Ag5La in P6/mmm
functional: AM05
enthalpy of formation: -0.15 eV atom⁻¹